[GW (G0W0@HSE06)] Ga3AlNAs3 (Pmm2, No. 25), in the Ga3AlNP3 lattice: calculated smallest direct gap = 1.287 eV
[GLLB-SC] Ga2AlP3 (P3m1), -1% biaxial strain in the (0001) plane: calculated band gap = 2.52 eV
[r2SCAN] CaRu2P2 (I4/mmm, No. 139), in the CaCo2P2 lattice: lowest optical phonon at the zone centre (negative if imaginary) = 163.2 cm⁻¹
[HSEsol] hexagonal titanium diboride, (10-10) biaxial strain, ε = -1.2%: density of states within about 0.2 eV of the Fermi level = 0.091 states/eV per atom, energy relative to the unstrained cell = 5.352 meV/atom, mean in-plane stress, positive in tension = -8.983 GPa